DFT results

Q: What does GGA-PBEsol give for the Pd₄ZnAl (100) surface [Pmn2₁, orthorhombic] (4.1 Å thick layer)?
A: The average distance from each atom to its closest neighbor is 2.516 Å, the z_max − z_min of the slab's atomic positions is 2.524 Å and the minimum interatomic distance is 2.417 Å.

Q: What does GGA-PBEsol give for the L21 Co₂FeAl (110) surface (8.0 Å thick layer)?
A: The average distance from each atom to its closest neighbor is 2.387 Å, the z_max − z_min of the slab's atomic positions is 6.236 Å and the minimum interatomic distance is 2.359 Å.

Q: What does GGA-PBEsol give for the ZrCd₂ (110) surface [I4/mmm, tetragonal] (11.0 Å thick layer)?
A: The average distance from each atom to its closest neighbor is 3.001 Å, the z_max − z_min of the slab's atomic positions is 8.874 Å and the minimum interatomic distance is 2.971 Å.

Task: estimate the GGA-PBE result for the (110) surface of Ta2NbRu3 [P4/mmm] (8.7 Å film).
Answer: average distance from each atom to its closest neighbor 2.638 Å, z_max − z_min of the slab's atomic positions 6.806 Å and minimum interatomic distance 2.547 Å

Task: estimate the GGA-PBE result for a (100)-oriented surface of NbP (niobium phosphide) [I4₁md, tetragonal] (6.7 Å thick layer).
Answer: average distance from each atom to its closest neighbor 2.459 Å, z_max − z_min of the slab's atomic positions 5.286 Å and minimum interatomic distance 2.405 Å

Q: What does GGA-PBE give for the (11-20) surface of TaNbC2 [P-6m2] (9.3 Å film)?
A: The average distance from each atom to its closest neighbor is 2.160 Å, the z_max − z_min of the slab's atomic positions is 7.670 Å and the minimum interatomic distance is 2.054 Å.

Task: estimate the GGA-PBE result for the monoclinic strontium zinc tungstate (010) surface (8.5 Å thick layer).
Answer: average distance from each atom to its closest neighbor 1.994 Å, z_max − z_min of the slab's atomic positions 8.092 Å and minimum interatomic distance 1.792 Å

Q: What does GGA-PBE give for a (001) film of YAs (yttrium arsenide) (~12 Å thick, outermost Y replaced by Lu)?
A: The average distance from each atom to its closest neighbor is 2.846 Å, the thickness between the outermost atoms is 8.858 Å and the distance from a substituted site to the nearest host atom in the film is 2.775 Å.

Q: What does GGA-PBEsol give for the hcp palladium (101̄0) surface (11.8 Å thick layer)?
A: The average distance from each atom to its closest neighbor is 2.688 Å, the z_max − z_min of the slab's atomic positions is 9.765 Å and the minimum interatomic distance is 2.680 Å.

Q: What does PBE+D3(BJ) give for a sheet of Bi₃SbSeTe₅ [Cm, monoclinic] (3-layer stack)?
A: The average distance from each atom to its closest neighbor is 3.003 Å, the thickness between the outermost atoms is 27.79 Å and the average layer-to-layer distance is 10.09 Å.

Task: estimate the GGA-PBEsol result for a (100) film of TiSi (titanium monosilicide) (~13 Å thick, outermost Si replaced by C).
Answer: average distance from each atom to its closest neighbor 2.288 Å, thickness between the outermost atoms 11.01 Å and distance from a substituted site to the nearest host atom in the film 2.051 Å

Q: What does GGA-PBEsol give for the (11-20) surface of CuPt-ordered InGaAs2 [R3m] (4.2 Å film)?
A: The average distance from each atom to its closest neighbor is 2.464 Å, the z_max − z_min of the slab's atomic positions is 2.799 Å and the minimum interatomic distance is 2.413 Å.

Q: What does GGA-PBEsol give for a (110)-oriented surface of tetrataenite (NiFe) (10.5 Å thick layer)?
A: The average distance from each atom to its closest neighbor is 2.446 Å, the z_max − z_min of the slab's atomic positions is 8.715 Å and the minimum interatomic distance is 2.423 Å.

Q: What does GGA-PBEsol give for the (11-20) surface of rhombohedral GeSe [R3m] (15.7 Å film)?
A: The average distance from each atom to its closest neighbor is 2.585 Å, the z_max − z_min of the slab's atomic positions is 13.75 Å and the minimum interatomic distance is 2.509 Å.

Q: What does GGA-PBEsol give for the C54 titanium disilicide (001) surface [Fddd, orthorhombic] (10.6 Å thick layer)?
A: The average distance from each atom to its closest neighbor is 2.508 Å, the z_max − z_min of the slab's atomic positions is 8.511 Å and the minimum interatomic distance is 2.484 Å.

Task: estimate the GGA-PBEsol result for the L12 Fe₃Pt (111) surface [Pm3̄m, cubic] (4.2 Å thick layer).
Answer: average distance from each atom to its closest neighbor 2.560 Å, z_max − z_min of the slab's atomic positions 2.110 Å and minimum interatomic distance 2.548 Å

Task: estimate the GGA-PBEsol result for the (100) surface of rutile TiO2 [P42/mnm] (13.8 Å film).
Answer: average distance from each atom to its closest neighbor 1.870 Å, z_max − z_min of the slab's atomic positions 13.42 Å and minimum interatomic distance 1.830 Å

Q: What does GGA-PBEsol give for the (001) surface of beta-SbO2 [C2/c] (11.8 Å film)?
A: The average distance from each atom to its closest neighbor is 1.973 Å, the z_max − z_min of the slab's atomic positions is 11.24 Å and the minimum interatomic distance is 1.918 Å.

Q: What does GGA-PBE give for the (11-20) surface of SnCSi6 [R3m] (7.5 Å film)?
A: The average distance from each atom to its closest neighbor is 2.128 Å, the z_max − z_min of the slab's atomic positions is 5.859 Å and the minimum interatomic distance is 1.901 Å.

Q: What does GGA-PBE give for the TiMo₃N₂ (100) surface [Imm2, orthorhombic] (8.5 Å thick layer)?
A: The average distance from each atom to its closest neighbor is 2.060 Å, the z_max − z_min of the slab's atomic positions is 6.724 Å and the minimum interatomic distance is 2.008 Å.

Task: estimate the GGA-PBE result for a (010)-oriented surface of Al₂O₃ (aluminum oxide) [Pnnm, orthorhombic] (9.7 Å thick layer).
Answer: average distance from each atom to its closest neighbor 1.719 Å, z_max − z_min of the slab's atomic positions 9.134 Å and minimum interatomic distance 1.687 Å

Task: estimate the GGA-PBEsol result for the WMoSi₄ (010) surface [Cmmm, orthorhombic] (11.7 Å thick layer).
Answer: average distance from each atom to its closest neighbor 2.546 Å, z_max − z_min of the slab's atomic positions 10.23 Å and minimum interatomic distance 2.503 Å

Q: What does GGA-PBEsol give for the (100) surface of InAl2PAs2 [I-4m2] (10.1 Å film)?
A: The average distance from each atom to its closest neighbor is 2.435 Å, the z_max − z_min of the slab's atomic positions is 8.821 Å and the minimum interatomic distance is 2.347 Å.

Task: estimate the GGA-PBEsol result for the beta-silicon nitride (0001) surface [P6₃/m, hexagonal] (5.8 Å thick layer).
Answer: average distance from each atom to its closest neighbor 1.665 Å, z_max − z_min of the slab's atomic positions 4.838 Å and minimum interatomic distance 1.614 Å

Task: estimate the GGA-PBEsol result for the LaIn₃ (111) surface [Pm3̄m, cubic] (10.8 Å thick layer).
Answer: average distance from each atom to its closest neighbor 3.231 Å, z_max − z_min of the slab's atomic positions 8.170 Å and minimum interatomic distance 3.141 Å

Q: What does GGA-PBEsol give for the Mo₂CoS₄ (100) surface [C2/m, monoclinic] (11.0 Å thick layer)?
A: The average distance from each atom to its closest neighbor is 2.253 Å, the z_max − z_min of the slab's atomic positions is 10.13 Å and the minimum interatomic distance is 2.183 Å.

Q: What does GGA-PBEsol give for a (010)-oriented surface of AlTaO₄ (aluminum tantalate) [Pbcn, orthorhombic] (11.3 Å thick layer)?
A: The average distance from each atom to its closest neighbor is 1.839 Å, the z_max − z_min of the slab's atomic positions is 10.08 Å and the minimum interatomic distance is 1.773 Å.

Q: What does GGA-PBEsol give for the (100) surface of Hf2GaSi [Pmn21] (3.7 Å film)?
A: The average distance from each atom to its closest neighbor is 2.624 Å and the z_max − z_min of the slab's atomic positions is 2.559 Å.

Q: What does GGA-PBE give for the chalcopyrite beryllium silicon nitride (110) surface (7.2 Å thick layer)?
A: The average distance from each atom to its closest neighbor is 1.707 Å, the z_max − z_min of the slab's atomic positions is 5.883 Å and the minimum interatomic distance is 1.616 Å.

Q: What does r²SCAN give for the chalcopyrite MgSnAs₂ (110) surface [I4̄2d, tetragonal] (8.6 Å thick layer)?
A: The average distance from each atom to its closest neighbor is 2.575 Å, the z_max − z_min of the slab's atomic positions is 7.165 Å and the minimum interatomic distance is 2.496 Å.

Task: estimate the GGA-PBEsol result for the CoNiAl₂ (110) surface [P4/mmm, tetragonal] (4.0 Å thick layer).
Answer: average distance from each atom to its closest neighbor 2.455 Å, z_max − z_min of the slab's atomic positions 2.188 Å and minimum interatomic distance 2.452 Å

Q: What does GGA-PBE give for the (11-20) surface of InBP2 [R3m] (3.7 Å film)?
A: The average distance from each atom to its closest neighbor is 2.050 Å, the z_max − z_min of the slab's atomic positions is 2.700 Å and the minimum interatomic distance is 1.875 Å.